DFT results

Calculations on La6AgAuO12 (C2/m, monoclinic) with HSE06 yield an a of 7.916 Å, a lattice parameter b of 11.47 Å, a cell parameter along the c axis of 7.180 Å, a crystallographic density D_x of 7.157 g/cm3, an average nearest-neighbor distance ⟨d_NN⟩ of 2.171 Å and a lattice parameter β (conventional cell) of 108.8 °.
With HSE06, we obtain for Ga5As2Sb3 (I-4m2, tetragonal) (uniaxial strain ε = +1.6% along [110]) an a of 4.240 Å, a cell parameter along the c axis of 29.56 Å, a crystallographic density D_x of 5.397 g/cm3, an average nearest-neighbor distance ⟨d_NN⟩ of 2.574 Å, a minimum distance from Ga to its nearest neighbors of 2.514 Å and a maximum first-shell bond length around gallium of 2.634 Å.
Calculations on Ta4CoCu3Al4 (Amm2) (at 5 GPa) with r2SCAN yield an a of 7.952 Å, a lattice parameter b of 4.972 Å, a cell parameter along the c axis of 8.410 Å, a crystallographic density D_x of 10.80 g/cm3, an average nearest-neighbor distance ⟨d_NN⟩ of 2.518 Å and a minimum distance from Co to its nearest neighbors of 2.360 Å.
Calculations on Mg2LaZnP3 (P63/mmc, hexagonal) with HSE06 yield an a of 4.135 Å, a cell parameter along the c axis of 21.42 Å, a crystallographic density D_x of 3.620 g/cm3 and an average nearest-neighbor distance ⟨d_NN⟩ of 2.574 Å.